Computed values

Crystal, Space group, System, Theory, Remark, Result
Mg2AsCl, R3m, "(11-20) face, 6.5 Å thick", PET-MAD-S 1.6 (machine-learned potential), -, surface energy per unit area 0.36 J m-2
ordered Hf0.125Ti0.875Si, Pm, "neutral Si vacancy (VSi) (site 8 of 8), 32-atom host supercell, chemical potentials taken from the elemental phases", r²SCAN+rVV10, doubtful: it includes the strain energy of another functional's geometry, ΔEf 2.81 eV
AlCu6Ir, R-3m, "substitutional Cd on the Al site (CdAl), 1 out of 4", LDA, -, cell length a 4.061 Å; c-axis length 20.02 Å; mean dopant-site bond length (CN = 8) 2.552 Å; relative change in volume per atom 1.303 %
ordered Ga0.5Al0.5As0.75P0.25, Fmm2, -, PET-MAD-S 1.6 (machine-learned potential), -, "E_mix (ref. GaAlP2 and GaAlAs2, both P-4m2) 3.815 meV/atom"
SnGeSi4, Cm, -, LAK, doubtful: it includes the strain energy of another functional's geometry, enthalpy of formation 0.23 eV per atom
ordered Ba1.5Sr0.5CaMoO6, P-4m2, -, GGA-PBE, doubtful, hole eff. mass (directional harmonic avg.) 1.797 m_0
Ru3YB2, Cmmm, "substitutional Sr on the Y site (SrY), (10-10)-oriented, in-plane biaxial strain of -1.6%, 1 of 6 sites doped", LDA, -, density of states within about 0.4 eV of the Fermi energy 0.643 states/eV per atom
Ga2In4PAs5, Cm, -, GGA-PBE, -, enthalpy of formation -0.27 eV per atom